Calculated properties

We ran r2SCAN on Ga<sub>3</sub>Sn<sub>5</sub> (space group P4/mmm, No. 123) and found that its states at the Fermi level per eV per atom of its element (Ga 4s) is 0.12, its states at the Fermi level per eV per atom of its element (Ga 4p) is 0.35, its states at the Fermi level per eV per atom of its element (Sn 5s) is 0.091 and its states at the Fermi level per eV per atom of its element (Sn 5p) is 0.43.
When Ce<sub>2</sub>Rh<sub>3</sub>Ge<sub>5</sub> (space group Ibam, No. 72) is calculated with r2SCAN, the electrons per atom (filled shells, Ce 5d) is 2.3, the band centre from the Fermi level (filled shells, Ce 5d) is -2.75 eV, the electrons per atom (filled shells, Ce 4f) is 1.1, the band centre from the Fermi level (filled shells, Ce 4f) is -0.37 eV, the electrons per atom (filled shells, Rh 4d) is 8.3 and the band centre from the Fermi level (filled shells, Rh 4d) is -2.89 eV.
When BeSe (space group P4<sub>2</sub>/mnm, No. 136) is calculated with r2SCAN, the nearest neighbours (Be–Se) is 2.21 Å.
We ran r2SCAN+rVV10 on Rb2LiGaSb2 (space group Ibam) and found that its nearest neighbours (Ga–Sb) is 2.74 Å, its nearest neighbours (Li–Sb) is 2.94 Å and its nearest neighbours (Rb–Sb) is 3.58 Å.